At the ωB97X-D3(BJ) level, the transition state of the gas-phase protolysis WO(OH)Cl3 + H2O → WO(OH)2Cl2 + HCl (singlet path) shows a breaking tungsten–chlorine bond distance of 2.91 Å, a MBO of the breaking W–Cl bond of 0.34, a breaking hydrogen–oxygen bond distance of 1.34 Å, a MBO of the breaking H–O bond of 0.31, a W-O distance (forming bond) of 2.04 Å and a Mayer bond order between the bond-forming W and O atoms of 0.72. According to ωB97X-D3(BJ), the saddle point for the gas-phase W(OH)Cl4 + H2O → W(OH)2Cl3 + HCl protonolysis reaction (doublet reaction channel) has a breaking tungsten–chlorine bond distance of 2.70 Å, a MBO of the breaking W–Cl bond of 0.41, a breaking hydrogen–oxygen bond distance of 1.42 Å, a MBO of the breaking H–O bond of 0.25, a W-O distance (forming bond) of 1.99 Å and a Mayer bond order between the bond-forming W and O atoms of 0.86. At the ωB97X-D3(BJ) level, the gas-phase reaction W(NH2)3Cl2 + NH3 → W(NH2)4Cl + HCl shows a reacting W-Cl bond length in reactant 1 of 2.38 Å, a first-reactant Mayer bond order for the W–Cl bond that undergoes reaction of 0.89, a q_Hirshfeld(W) in the first reactant of 0.60 e, a length of the reacting H–N bond in the second reactant of 1.01 Å and a MBO of the reacting H–N bond in reactant 2 of 1.00.